When a pair made of antisite silicon on the hafnium sublattice and an aluminum-on-silicon substitution ($\mathrm{Si_{Hf}}$–$\mathrm{Al_{Si}}$) in zircon-type HfSiO$_{4}$ (charge 0, spin 1/2, about C1 symmetry, nucleus: Si with 4 O at 1.57 to 1.64 Å, 2.77 Å from the atom with the most spin) is calculated with HSE (remark: a lower, rearranged state exists), the Voronoi spin population of the atom is -0.004 electrons, the s-orbital spin population in the atom's PAW sphere is -0.002 electrons, the l = 1 component of the spin population in the atom's PAW sphere is -0.004 electrons and the integrated d spin density inside the atomic PAW sphere is 0.001 electrons.
We ran r2SCAN on HSE06 geometries on a pair made of hydrogen in an interstitial position and a scandium-on-hafnium substitution ($\mathrm{H_{i}}$–$\mathrm{Sc_{Hf}}$) in ferroelectric orthorhombic HfO$_{2}$ (charge -1, spin 1/2, about C1 symmetry, nucleus: O with 4 Hf at 2.11 to 2.27 Å, 2.7 Å from the atom with the most spin) (remark: this charge is never the stable one; the electron may be partly the host's own) and found that its Voronoi spin population of the atom is 0.072 electrons.
When C on Si's site next to F on C's site in 4H-SiC (P63mc) (4H polytype, charge +2, spin 1/2, on the hexagonal site of Si and the quasi-cubic site of C, about Cs symmetry, nucleus: F with 2 Si at 1.89 Å, part of the defect, 2.7 Å from the atom with the most spin) is calculated with PBEsol on HSE06 geometries, the Voronoi spin population of the atom is 0.034 electrons.
We ran PBEsol on HSE06 geometries on a pair made of fluorine in an interstitial position and an iron-on-gallium substitution ($\mathrm{F_{i}}$–$\mathrm{Fe_{Ga}}$) in GaN (charge -1, spin 5/2, about Cs symmetry, nucleus: Fe with 1 F at 1.95 Å and 4 N at 1.98 to 2.06 Å, part of the defect and with the most spin) and found that its Voronoi spin population of the atom is 3.868 electrons.
When a substitutional silver dopant ($\mathrm{Ag_{Si}}$) in Si (charge +1, spin 1, about Cs symmetry, nucleus: Ag with 4 Si at 2.47 to 2.54 Å, part of the defect, 2.49 Å from the atom with the most spin) is calculated with PBEsol on HSE06 geometries (remark: the ground state is unsure), the Voronoi spin population of the atom is 0.257 electrons.
We ran r2SCAN on HSE06 geometries on Y on Zr's site next to Y on Zr's site in HfZrO4 (Pc) (polar orthorhombic phase, Hf and Zr in alternate (001) planes, charge -1, spin 1/2, about C1 symmetry, nucleus: Y with 7 O at 2.16 to 2.35 Å, part of the defect, 4.43 Å from the atom with the most spin) (remark: this charge is never the stable one) and found that its Voronoi spin population of the atom is 0.000 electrons.
When a pair made of a substitutional sulfur dopant and a substitutional gallium dopant ($\mathrm{S_{Ge}}$–$\mathrm{Ga_{Ge}}$) in Ge (at the measured lattice, charge 0, spin 1/2, about C3v symmetry, nucleus: Ga with 3 Ge at 2.43 Å and 1 S at 2.52 Å, part of the defect, 4.03 Å from the atom with the most spin) is calculated with PBEsol on HSE06 geometries (remark: the cell is far too small for this state; sensitive to the k-mesh), the Voronoi spin population of the atom is 0.011 electrons.
We ran HSE on a pair made of an oxygen-on-phosphorus substitution and a nitrogen-on-phosphorus substitution ($\mathrm{O_{P}}$–$\mathrm{N_{P}}$) in GaP (charge 0, spin 1/2, about Cs symmetry, nucleus: P with 4 Ga at 2.35 to 2.43 Å, 2.43 Å from the atom with the most spin, mean of 2 alike) and found that its Voronoi spin population of the atom is 0.070 electrons, its s-orbital spin population in the atom's PAW sphere is 0.007 electrons, its l = 1 component of the spin population in the atom's PAW sphere is 0.030 electrons and its integrated d spin density inside the atomic PAW sphere is 0.003 electrons.
When La on Zr's site next to interstitial H in monoclinic ZrO2 (P21/c) (charge -1, spin 1/2, about C1 symmetry, nucleus: Zr with 7 O at 2.06 to 2.28 Å, 3.58 Å from the atom with the most spin) is calculated with PBEsol on HSE06 geometries (remark: this charge is never the stable one), the Voronoi spin population of the atom is 0.020 electrons.
We ran HSE on Y on Al's site next to a vacancy of N in wurtzite AlN (P63mc) (charge -1, spin 1, about Cs symmetry, nucleus: Y with 4 N at 2.20 to 2.89 Å, part of the defect and with the most spin) (remark: the ground state is unsure) and found that its Voronoi spin population of the atom is 0.491 electrons, its s-orbital spin population in the atom's PAW sphere is 0.008 electrons, its l = 1 component of the spin population in the atom's PAW sphere is 0.137 electrons, its integrated d spin density inside the atomic PAW sphere is 0.362 electrons and its atomic f spin population ρ$_{f}$ (PAW sphere) is 0.012 electrons.